Simulation summary

At the transition-state theory on r²SCAN+rVV10 level, the reaction Ru(EtCp)2 → C14H17Ru* + H* (by C-H scission, on the surface's metal atoms; Ru(EtCp)2 = bis(ethylcyclopentadienyl)ruthenium) at a full inhibitor layer of butylsilane (bound by SiH3(nBu) → SiC4H11* + ½ H2; 5.6 per nm²) on clean TiN (100) facet (A = 1.78 nm², P = 10 Pa) (remark: not checked against measurements; a structure isn't fully relaxed; from a constrained structure, not a true saddle; the inhibitors move aside, over an unknown barrier; with estimated vibrations) shows an Arrhenius activation energy for reaction from the adsorbed state (250 °C) of 6.50 eV, a log10 of the frequency factor for reaction of the adsorbed molecule in s⁻¹ at 250 °C of 13.5, a log10 of the rate constant from the adsorbed state in s⁻¹ at 250 °C of -49.1 and a log10 of the reaction probability at 250 °C of -63.7.